Computed values

formula; symmetry; system; functional; remark; result
AlCu2GaO4; C2/m, no. 12; -; GGA-PBEsol; -; cell volume per atom 10.4 A^3/atom
BiScSe2Te; R3m, no. 160; -; PBE+D3(BJ); doubtful; low-frequency dielectric constant 35.9
SeSn2Te; R-3m, no. 166; +1.5% uniaxial strain along [1-100]; PET-OMat-S (machine-learned potential); -; cell volume per atom 30.3 A^3/atom
PdTiMoSe6; -; sheet, +1.2% biaxial strain in its plane; vdW-DF-cx; doubtful; work function 5.48 eV
Si2SrTi2; P-3m1, no. 164; -; PET-OMat-S (machine-learned potential); -; E_f -0.20 eV atom⁻¹
B2 AlRh; Pm-3m; -; CHGNet 0.3.0 (machine-learned potential); -; "Voigt–Reuss–Hill shear modulus 44.56 GPa; Young's modulus E in the Hill approximation 121.4 GPa; elastic tensor component C11 188.3 GPa; elastic tensor component C12 126.2 GPa; elastic tensor component C44 56.78 GPa; Voigt-Reuss-Hill Poisson ratio ν_VRH 0.362"
GeN8Si5; Pm, no. 6; -; HSE; -; calculated bandgap energy 5.46 eV
YSc2N3; Cmcm; -; GGA-PBE; -; cell volume per atom 14.8 A^3/atom